Calculated properties

PBEsol predicts that Pb2SnMgTeS3 (P-1) (remark: doubtful: the gap is so narrow that the bands may be inverted) has a directional harmonic mean hole mass ⟨1/mh*⟩⁻¹ of 0.206 m_0.
r2SCAN predicts that NaGaSi (P63/mmc) has a directional harmonic mean hole mass ⟨1/mh*⟩⁻¹ of 0.196 m_0.
r2SCAN+D3(BJ)-ATM predicts that AgCd2AlSe4 (I-42m) (remark: doubtful) has a directional harmonic mean hole mass ⟨1/mh*⟩⁻¹ of 0.455 m_0.
mBJ predicts that cubic In6Al2PtO8 (No. 225) has a directional harmonic mean hole mass ⟨1/mh*⟩⁻¹ of 1.716 m_0.
PBEsol gives monoclinic Ba3SrCa4Sn4 (No. 6) (remark: doubtful: the gap is so narrow that the bands may be inverted) a directional harmonic mean hole mass ⟨1/mh*⟩⁻¹ of 0.411 m_0.
r2SCAN gives Pb5SnSeS5 (Pm) (remark: doubtful) a directional harmonic mean hole mass ⟨1/mh*⟩⁻¹ of 0.125 m_0.
PBEsol gives orthorhombic Mg2Pb3Se3Te2 (No. 44) (remark: doubtful) a directional harmonic mean hole mass ⟨1/mh*⟩⁻¹ of 0.391 m_0.
vdW-DF2 predicts that monoclinic BeTlCl3 (No. 12) has a directional harmonic mean hole mass ⟨1/mh*⟩⁻¹ of 1.696 m_0.